DFT results

clean alpha-Al2O3 (0001), ordered monolayer of the carboxylic acid C7HF5O2 (R-COOH → RCOO* + H*, R = pentafluorophenyl, H* on a surface anion), areal density 2.04 nm⁻², 2-molecule supercell
functional: r²SCAN+rVV10 on rev-vdW-DF2 geometries
remark: this kind of calculation missed its lab check; such changes were mostly too negative; a surface atom has sunk, which raises the work function, and another form may be as low
work function change upon coating (vacuum level shift, no band bending): 0.24 eV

clean GaN(10-10), ordered monolayer of the carboxylic acid C12H22O2 (R-COOH → RCOO* + H*, R = undec-10-enyl, H* on a surface anion), areal density 3.04 nm⁻², 1-molecule supercell
functional: rev-vdW-DF2
remark: this kind of calculation missed its lab check; such changes were mostly too negative
work function change upon coating (vacuum level shift, no band bending): -1.12 eV

pristine Cu(100), ordered monolayer of the sulfonic acid C10H5F17O3S (R-SO3H → RSO3* + ½ H2, R = 1H,1H,2H,2H-perfluorodecyl), areal density 2.25 nm⁻², 1-molecule supercell
functional: BEEF-vdW on rev-vdW-DF2 geometries
remark: this kind of calculation missed its lab check; such changes were mostly too negative
change in work function after coating (Δφ): -0.89 eV

clean (101) facet of anatase-phase TiO2, ordered monolayer of the phosphonic acid C11H26NO3P (R-PO(OH)2 → RPO3H* + H*, R = 11-aminoundecyl, H* on a surface anion), areal density 5.17 nm⁻², 2-molecule supercell
functional: rev-vdW-DF2
remark: this kind of calculation missed its lab check; such changes were mostly too negative; protons moved, so the layer isn't quite the equation's product
work function change upon coating (vacuum level shift, no band bending): -1.82 eV

pristine Ag(111), ordered monolayer of the thiol C11H22S (R-SH → RS* + ½ H2, R = undec-10-enyl), areal density 3.97 nm⁻², 2-molecule supercell
functional: r²SCAN+rVV10 on rev-vdW-DF2 geometries
remark: this kind of calculation missed its lab check; without the metal adatoms that real thiolates bind; such changes were mostly too negative
change in work function after coating (Δφ): -0.37 eV

pristine Al(111), ordered monolayer of the phosphonic acid C18H39O3P (R-PO(OH)2 → RPO3* + H2, R = octadecyl), areal density 3.63 nm⁻², 1-molecule supercell
functional: BEEF-vdW on rev-vdW-DF2 geometries
remark: this kind of calculation missed its lab check; such changes were mostly too negative; a thicker slab binds a little more weakly
change in work function after coating (Δφ): -1.04 eV

bare Co(0001), ordered monolayer of the phosphonic acid C6H6F9O3P (R-PO(OH)2 → RPO3H* + ½ H2, R = 1H,1H,2H,2H-perfluorohexyl), 2.72 molecules per nm², 1 per cell
functional: optB88-vdW on rev-vdW-DF2 geometries
remark: this kind of calculation missed its lab check; such changes were mostly too negative; noisy by about 0.05 eV
change in work function after coating (Δφ): -1.08 eV

bare tetragonal W2N(001), of the β-Mo2N type, ordered monolayer of the amine C4H11N (R-NH2 → RNH2*, R = butyl), 3.64 molecules per nm², 2 per cell
functional: optB88-vdW on rev-vdW-DF2 geometries
remark: this kind of calculation missed its lab check; such changes were mostly too negative; noisy by about 0.05 eV
change in work function after coating (Δφ): -2.06 eV

pristine Ta(110), ordered monolayer of the phosphonic acid C11H26NO3P (R-PO(OH)2 → RPO3H* + ½ H2, R = 11-aminoundecyl), areal density 3.72 nm⁻², 2-molecule supercell
functional: optB88-vdW on rev-vdW-DF2 geometries
remark: this kind of calculation missed its lab check; such changes were mostly too negative; noisy by about 0.05 eV; its size may be too small, as electrons may leak into the layer
change in work function after coating (Δφ): -3.20 eV

pristine Rh(111), ordered monolayer of the carboxylic acid C7HF5O2 (R-COOH → RCOO* + ½ H2, R = pentafluorophenyl), areal density 2.68 nm⁻², 1-molecule supercell
functional: optB88-vdW on rev-vdW-DF2 geometries
remark: this kind of calculation missed its lab check; such changes were mostly too negative; noisy by about 0.05 eV
change in work function after coating (Δφ): 0.14 eV

pristine Re(0001), ordered monolayer of the amine C18H39N (R-NH2 → RNH2*, R = octadecyl), areal density 4.36 nm⁻², 2-molecule supercell
functional: optB88-vdW on rev-vdW-DF2 geometries
remark: this kind of calculation missed its lab check; such changes were mostly too negative; noisy by about 0.05 eV
change in work function after coating (Δφ): -2.89 eV

bare Mo(110), ordered monolayer of the carboxylic acid C11H5F17O2 (R-COOH → RCOO* + ½ H2, R = 1H,1H,2H,2H-perfluorodecyl), 3.58 molecules per nm², 1 per cell
functional: r²SCAN+rVV10 on rev-vdW-DF2 geometries
remark: this kind of calculation missed its lab check; such changes were mostly too negative; a carboxylate has bent over, and binds through its carbon too
change in work function after coating (Δφ): 0.77 eV

bare wurtzite ZnO(10-10), ordered monolayer of the carboxylic acid C7H6O2 (R-COOH → RCOO* + H*, R = phenyl, H* on a surface anion), areal density 2.98 nm⁻², 1-molecule supercell
functional: BEEF-vdW on rev-vdW-DF2 geometries
remark: this kind of calculation missed its lab check; such changes were mostly too negative
work function change upon coating (vacuum level shift, no band bending): -0.82 eV